Task: estimate the PBEsol result for a (10-10) film of Hf3RhCo2Al3 (thickness: approx. 12 Å, indexing: ordered cell, substitution: Ti for outermost Hf).
Answer: work function Φ 4.02 eV

Task: estimate the HSE06 result for YZrTiNi9 (R3m).
Answer: mean density of states in a window of roughly ±0.4 eV centred on E_F 0.634 states/eV per atom and alloy formation enthalpy from the R-3m parent compounds YZr2Ni9 and YTi2Ni9 -1.609 meV/atom